Hf4CoIr3Sb4 (P-43m, cubic), -3% strain applied along the [111] axis by r2SCAN -> electron effective mass 1.75 m_e
Fe2PtNi (P2/m, monoclinic), +3% strain applied along the [010] axis by WC -> density of states within about 0.2 eV of the Fermi energy 0.974 states/eV per atom, spin polarization ratio near the Fermi energy -64.55 %, largest on-site spin moment 2.884 μ_B